Simulation summary

In5GaP4Sb2 (space group Pmm2) (-0.8% biaxial strain in the (010) plane) was studied in M06-HF, where its calculated smallest direct gap equals 5.067 eV.
Within HSE06+D3, C2I4O2Pt2 (space group C2/c) (at 2 GPa) is found to have a calculated smallest direct gap of 2.559 eV.